With GGA-PBEsol, we obtain for Mg2SiGeAs4 (I-4) an enthalpy of formation of -0.3 eV atom⁻¹.
With r²SCAN, we obtain for tetragonal SnAlRe (P4/nmm) an enthalpy of formation of 0.0 eV atom⁻¹.
Calculations on YSc2Al2N5 (Cm) with r2SCAN+D3(BJ) (remark: doubtful: it includes the strain energy of another functional's geometry) yield an enthalpy of formation of -1.7 eV atom⁻¹.
With HSE, we obtain for tetragonal BiTaTi2 (P4/mmm) an enthalpy of formation of -0.1 eV atom⁻¹.
With LAK, we obtain for monoclinic RuWSiGe3 (Cm) (remark: doubtful: it includes the strain energy of another functional's geometry) an enthalpy of formation of 0.1 eV atom⁻¹.
Calculations on tetragonal SnCd4S5 (I4/mmm) with r2SCAN+SOC yield an enthalpy of formation of -0.7 eV atom⁻¹.
With PET-OMat-S (machine-learned potential), we obtain for monoclinic NiV5 (P2/m) an enthalpy of formation of -0.1 eV atom⁻¹.
Calculations on tetragonal AlLa2SrN (P4/mmm) with r2SCAN+D4 yield an enthalpy of formation of -0.8 eV atom⁻¹.